{"compound": "marcasite-type RuTe2", "space_group": "Pnnm", "system": "neutral Ru vacancy defect (Vac_Ru), Ru-rich limit", "method": "r2SCAN", "ΔEf [eV]": 2.1}
{"compound": "La3CuSiS7", "space_group": "P6_3", "system": "Si antisite on the Cu site (Si_Cu)", "method": "r²SCAN with HSE06 band edges", "remark": "further charges may be stable", "(3+/2+) charge transition level above the VBM [eV]": 0.96, "(3+/2+) charge transition level below the CBM [eV]": 1.71, "(2+/1+) charge transition level above the VBM [eV]": 1.60, "(2+/1+) charge transition level below the CBM [eV]": 1.07, "(1+/1-) charge transition level above the VBM [eV]": 2.45, "(1+/1-) charge transition level below the CBM [eV]": 0.22}
{"compound": "Sr2FeTaO6", "space_group": "P2_1/c", "system": "Sr vacancy diffusion, ion charge: 2, path: the easiest that leads in all three directions", "method": "r²SCAN+U on a learned potential's paths", "3D migration barrier [eV]": 3.53}
{"compound": "ZrS3", "space_group": "Cmcm", "system": "(130) surface, ending in S over S (out of ZrS), Zr (out of ZrS), S and S", "method": "r²SCAN+rVV10", "surface energy γ [J m-2]": 0.4}
{"compound": "LiSr2Al(CN2)4", "space_group": "C2/c", "system": "(110) surface, ending in N over LiSrC", "method": "r2SCAN", "depth of empty surface states below the conduction band minimum [eV]": 0.11, "average surface stress (fxx + fyy)/2 (positive in tension) [N/m]": 0.1}
{"compound": "SrV2O6", "space_group": "C2/m", "system": "Sr vacancy defect (Va_Sr)", "method": "r²SCAN with HSE06 band edges", "remark": "The perfect crystal gains by a distortion that a defect or a carrier set off in another calculation, so it is probably unstable at 0 K, and these numbers are for the undistorted form", "(4+/3+) charge transition level above the VBM [eV]": 0.50, "(4+/3+) charge transition level below the CBM [eV]": 3.50, "(3+/2+) charge transition level above the VBM [eV]": 1.38, "(3+/2+) charge transition level below the CBM [eV]": 2.62, "(2+/2-) charge transition level above the VBM [eV]": 1.51, "(2+/2-) charge transition level below the CBM [eV]": 2.49}
{"compound": "SrO2", "space_group": "Pnma", "system": "(100) surface, ending in SrO2 over SrO2", "method": "r2SCAN", "Sr surface-atom displacement along the outward normal, referenced to the slab center [Å]": -0.32}
{"compound": "zircon-type ZrSiO4", "system": "Si vacancy defect (Vac_Si)", "method": "r²SCAN with HSE06 band edges", "(2+/1+) charge transition level above the VBM [eV]": 1.13, "(2+/1+) charge transition level below the CBM [eV]": 5.31, "(1+/0) charge transition level above the VBM [eV]": 1.85, "(1+/0) charge transition level below the CBM [eV]": 4.60, "(0/1-) charge transition level above the VBM [eV]": 2.44, "(0/1-) charge transition level below the CBM [eV]": 4.00}
{"compound": "SrSiO3", "space_group": "P-1", "system": "interstitial O", "method": "DD-RSH-CAM", "(1+/0) charge transition level above the VBM [eV]": 2.33, "(1+/0) charge transition level below the CBM [eV]": 6.22, "(0/1-) charge transition level above the VBM [eV]": 4.50, "(0/1-) charge transition level below the CBM [eV]": 4.06, "(1-/2-) charge transition level above the VBM [eV]": 5.06, "(1-/2-) charge transition level below the CBM [eV]": 3.49}
{"compound": "LaSiP3", "space_group": "P2_1/c", "system": "La vacancy diffusion, ion charge: 3, path: the easiest", "method": "HSE06 on a learned potential's paths", "activation energy for migration [eV]": 1.58}
{"compound": "Mg3Ta2O8", "space_group": "C2/c", "system": "(001) facet, half a layer of Mg termination above 2 O", "method": "r2SCAN", "Mg surface-atom displacement along the outward normal, referenced to the slab center [Å]": -1.16}
{"compound": "SiTe", "space_group": "Cmc2_1", "system": "(010) facet, Te termination above Si", "method": "r²SCAN+rVV10", "energy per unit area to cleave the crystal [meV Å⁻²]": 20.3, "average surface stress (fxx + fyy)/2 (positive in tension) [N/m]": 0.1}
{"compound": "stannite Ag2CdGeSe4", "space_group": "I-42m", "system": "Co substituting for Ge (Co_Ge)", "method": "r²SCAN+rVV10 with HSE06 band edges", "number of unpaired spins in charge state +1": 2, "number of unpaired spins in charge state 0": 3, "number of unpaired spins in charge state -1": 4}
{"compound": "Sr2ZnN2", "space_group": "I4/mmm", "system": "Al substituting for Zn (Al_Zn), at the defect's most favorable μ limit", "method": "r²SCAN with HSE06 band edges", "energy of formation for net charge +1 with the electron chemical potential at the VBM [eV]": 0.50, "energy of formation for net charge 0 with the electron chemical potential at the VBM [eV]": 1.55, "energy of formation for net charge -1 with the electron chemical potential at the VBM [eV]": 3.27}
{"compound": "C8H8BF2LiN2O4", "space_group": "P2_1/m", "system": "(110) facet, F termination above H (out of CH2), BO (out of BOF), F (out of NF), C, H, COH (out of COH3), CO (out of COH) and C2H, from the bulk band edges", "method": "r²SCAN+rVV10", "valence band maximum below the vacuum level [eV]": 8.0}
{"compound": "AgAsSeO6", "space_group": "P312", "system": "(10-10) facet, Se termination above 2 O, from the bulk band edges", "method": "r2SCAN", "valence band maximum below the vacuum level [eV]": 6.4}